Within DFT-PBEsol, the (010) surface of BaO3 [Aea2] (3.6 Å film) is found to have a CBM depth below vacuum of 1.6 eV. Ta4NbGe [Amm2] was studied in DFT-PBEsol, where its E_form equals -0.1 eV atom⁻¹.